HSE06 (relaxed in HSE06) predicts that a peroxy linkage formed by self-trapped holes (charge state +2) in an amorphous oxide of In and Zn in the atomic ratio 1:1 (remark: a learned potential made the glass; not checked against measurements, and a related check on crystals missed; the sites that gave a value needn't be typical) has a s.d. of the (+2/+1) transition energy level across sites at the valence band maximum (VBM) of 0.43 eV and a standard deviation of the (+2/+1) charge transition level above the VBM, across sites at the top of the valence band of 0.39 eV.
r²SCAN gives a peroxy linkage formed by self-trapped holes (charge state +2) in an amorphous oxide of In and Ga in the atomic ratio 3:1 (remark: a learned potential made the glass; not checked against measurements, and a related check on crystals missed) a s.d. of the (+2/0) transition energy level across sites at the valence band maximum (VBM) of 0.13 eV and a standard deviation of the (+2/0) charge transition level above the VBM, across sites at the top of the valence band of 0.11 eV.
HISS gives a hole-induced peroxide defect (self-trapped holes, net charge +2) in amorphous In-Ga-Zn oxide of atomic ratio In:Ga:Zn = 2:1:1 (remark: a learned potential made the glass; not checked against measurements, and a related check on crystals missed) a s.d. of the (+2/0) transition energy level across sites at the valence band maximum (VBM) of 0.19 eV and a standard deviation of the (+2/0) charge transition level above the VBM, across sites at the top of the valence band of 0.12 eV.
HISS predicts that a hole-induced peroxide defect (self-trapped holes, net charge +2) in amorphous In-Ga-Zn oxide of atomic ratio In:Ga:Zn = 1:1:2 (remark: a learned potential made the glass; not checked against measurements, and a related check on crystals missed) has a s.d. of the (+2/0) transition energy level across sites at the valence band maximum (VBM) of 0.11 eV and a standard deviation of the (+2/0) charge transition level above the VBM, across sites at the top of the valence band of 0.09 eV.
r²SCAN gives self-trapped holes (a peroxide at charge +2) in amorphous In-Ga-Zn oxide (In:Ga:Zn = 1:2:1) (remark: a learned potential made the glass; not checked against measurements, and a related check on crystals missed) a s.d. of the (+2/0) transition energy level across sites at the valence band maximum (VBM) of 0.23 eV and a standard deviation of the (+2/0) charge transition level above the VBM, across sites at the top of the valence band of 0.19 eV.
DD-PBE0 predicts that a hole-induced peroxide defect (self-trapped holes, net charge +2) in amorphous In-Ga-Zn oxide of atomic ratio In:Ga:Zn = 4:1:1 (remark: a learned potential made the glass; not checked against measurements, and a related check on crystals missed) has a s.d. of the (+2/0) transition energy level across sites at the valence band maximum (VBM) of 0.08 eV and a standard deviation of the (+2/0) charge transition level above the VBM, across sites at the top of the valence band of 0.09 eV.
HISS predicts that a hole-induced peroxide defect (self-trapped holes, net charge +2) in amorphous In-Ga-Zn oxide of atomic ratio In:Ga:Zn = 4:2:3 (remark: a learned potential made the glass; not checked against measurements, and a related check on crystals missed) has a s.d. of the (+2/0) transition energy level across sites at the valence band maximum (VBM) of 0.22 eV and a standard deviation of the (+2/0) charge transition level above the VBM, across sites at the top of the valence band of 0.22 eV.
r²SCAN predicts that a hole-induced peroxide defect (self-trapped holes, net charge +2) in amorphous In-Ga-Zn oxide of atomic ratio In:Ga:Zn = 5:1:6 (remark: a learned potential made the glass; not checked against measurements, and a related check on crystals missed) has a s.d. of the (+2/0) transition energy level across sites at the valence band maximum (VBM) of 0.13 eV and a standard deviation of the (+2/0) charge transition level above the VBM, across sites at the top of the valence band of 0.12 eV.